Simulation summary

HSE06 run on AsNb2P7Ta2 in P1, triclinic (remark: doubtful: it includes the strain energy of another functional's geometry) finished: alloy formation enthalpy from the Cm parent compounds TaNbAs4 and TaNbP4 = 6.298 meV/atom
TM run on As7Nb2PTa2 in P1, triclinic (remark: doubtful: it includes the strain energy of another functional's geometry) finished: alloy formation enthalpy from the Cm parent compounds TaNbAs4 and TaNbP4 = 7.284 meV/atom